{"formula": "Ti6ZnAlC2", "sg": "P4/mmm", "xc": "MACE-MPA-0 (machine-learned potential)", "bulk modulus [GPa]": 140}